DFT results

Co2FeSi (Fm-3m), +2.25% biaxial strain in the (001) plane / r²SCAN / net magnetic moment: 1.5 μB per atom [experimental value: unstrained Co2FeSi (Fm-3m): saturation moment per atom 1.49 μB (bulk)]
LaPd4Ag2 (I4/mmm) / mBEEF / density of states within about 0.2 eV of the Fermi level: 0.400 states/eV per atom
K2Cd2SnTe4 (C2/m) / r2SCAN+SOC / calculated band gap: 1.1 eV
ZrMnPt (P4/nmm) / r²SCAN (remark: not the ground state) / formation energy: -0.6 eV per atom
In3B3AlAs7 (R3m) / r²SCAN / formation energy: 0.0 eV per atom
LaY2CuO6 (Pm) / GGA-PBEsol / highest zone-centre vibration of the computed cell: 657.3 cm⁻¹
Pd7Cd (Fm-3m), +2.4% uniaxial strain along [110] / MACE-MPA-0 (machine-learned potential) / lowest optical phonon at the zone centre (negative if imaginary): 76.32 cm⁻¹
Ba4BiCl5 (Immm) / N12 (remark: doubtful) / mean electronic relative permittivity: 4.309 / long-wavelength refractive index (mean over directions): 2.076
Li2Ca2BrCl5 (P1) / HSE06 / formation energy: -2.3 eV per atom
NiCuAg3 (Cm) / AM05 / volume: 14 Å³ per atom
CaZnO2 (I41/amd) / GGA-PBEsol / bulk modulus: 133 GPa
Pt8SnGe (C2/m) / r²SCAN / density of states within about 0.2 eV of the Fermi level: 0.469 states/eV per atom
YAu2Ge2 (I4/mmm), at 6 GPa / r²SCAN / lowest optical phonon at the zone centre (negative if imaginary): 32.56 cm⁻¹
SnPbS2 (R-3m) / MACE-MPA-0 (machine-learned potential) / formation energy: -0.5 eV per atom
Ag3Sb11 (Cm) / HSE06 / mean distance from the Sb site to its first shell of neighbours: 2.826 Å
MgTiIrGa (F-43m) / MACE-MPA-0 (machine-learned potential) / lowest optical phonon at the zone centre (negative if imaginary): 140.3 cm⁻¹
Ca2PN3 (Cmc21) / GGA-PBEsol / mean electron effective mass: 0.82 electron masses
LaAlPAs (R3m) / r²SCAN (remark: without LO-TO splitting) / highest zone-center phonon frequency: 421 cm⁻¹
W3Mo2Ru (P4/mmm) / GGA-PBEsol / density of states within about 0.2 eV of the Fermi level: 0.920 states/eV per atom / shear modulus (Hill average): 112.6 GPa / Young's modulus (Hill average): 301.0 GPa / elastic constant C11: 434.8 GPa / elastic constant C12: 248.8 GPa / elastic constant C13: 239.9 GPa
YZnPO (R-3m), +2.25% shear strain between [1-100] and [11-20] / HSE06 / calculated band gap: 1.9 eV
Cu2ZnGeSe3Te (Cm) / GAM / formation energy: -0.2 eV per atom
WMoSi2 (P-6m2) / LDA / formation energy: -0.2 eV per atom
KNbS2 (P63/mmc) / LDA (remark: doubtful: it includes the strain energy of another functional's geometry) / formation energy: -1.4 eV per atom
Ru3Ga (Fm-3m) / SevenNet-l3i5 (machine-learned potential) / lowest optical phonon at the zone centre (negative if imaginary): -97.02 cm⁻¹